First-principles data

K2VO6P (No. 14) by r²SCAN → EFG tensor eigenvalue Vzz for V -6.63 ×10²¹ V/m², ηQ(V) 0.33, abs(CQ) for V 8.34 MHz, highest nuclear quadrupole resonance frequency of vanadium 1.77 MHz, EFG tensor eigenvalue Vzz for P -3.52 ×10²¹ V/m², ηQ(P) 0.35
Ir2TiY2 (No. 15) by r²SCAN → EFG tensor eigenvalue Vzz for Y 5.76 ×10²¹ V/m², ηQ(Y) 0.94, EFG tensor eigenvalue Vzz for Ti -5.30 ×10²¹ V/m², ηQ(Ti) 0.50, abs(CQ) for Ti 31.7 MHz, highest nuclear quadrupole resonance frequency of titanium 6.61 MHz
PaPtRbTe3 (No. 63) by r2SCAN+rVV10 → EFG tensor eigenvalue Vzz for Rb -1.04 ×10²¹ V/m², ηQ(Rb) 0.91, abs(CQ) for Rb 3.37 MHz, highest nuclear quadrupole resonance frequency of rubidium 1.90 MHz
Zn3Ir2Ca (No. 63) by r²SCAN → EFG tensor eigenvalue Vzz for Ca -4.31 ×10²¹ V/m², ηQ(Ca) 0.19, abs(CQ) for Ca 4.25 MHz, highest nuclear quadrupole resonance frequency of calcium 0.908 MHz